Calculated properties

According to DFT-r2SCAN, the neutral point defect Va_O (site 3 of 4) in La₅Sn₂O₁₂ (#12) (38-atom supercell, referenced to the pure elements) (remark: doubtful: it includes the strain energy of another functional's geometry) has a defect formation energy of -0.09 eV. According to DFT-r2SCAN, Zr₂Ru₃NiGe₃ (#38) has a bulk modulus of 191 GPa.